DFT results

According to PBEsol ΔSCF on r2SCAN+rVV10 geometries, a C atom (in C7H9O2Si; bonded to 2 C and Si) of the adsorbed product of the step O-SiPh(OMe)2* + H2O → O-SiPh(OH)(OMe)* + MeOH (earlier: SiPh(OMe)3 binds at O-H and loses OMe as MeOH) on α-cristobalite SiO2 (101) with silanol number αOH = 4.9 nm⁻² (single silanols) (adsorption density 0.61 nm⁻²) (remark: not checked against measurements; the product may have lower forms) has a core-level C 1s binding-energy shift (relative to C bonded to 2 C and Si in gaseous SiPh(OMe)3) of 0.08 eV.